{"compound": "amorphous SiO2 with 1.4 free OH groups per nm²", "system": "one impact of a neutral 25 eV H atom, normally incident, aimed 0.34 Å from O at depth 0.6 Å and 1.46 Å from Si at depth 1.2 Å, substrate temperature 0 K, depths relative to the highest substrate atom, negative above it", "method": "r²SCAN molecular dynamics", "remark": "the slab is thin for this impact; one trajectory, not a mean; a learned potential made the glass", "depth of the projectile (at 0.1 fs) [Å]": -2.16, "depth of the projectile (at 1 fs) [Å]": -1.53, "depth of the projectile (at 2 fs) [Å]": -0.91, "depth of the projectile (at 2.9 fs) [Å]": -0.28, "depth of the projectile (at 3.8 fs) [Å]": 0.24, "depth of the projectile (at 4.1 fs) [Å]": 0.33}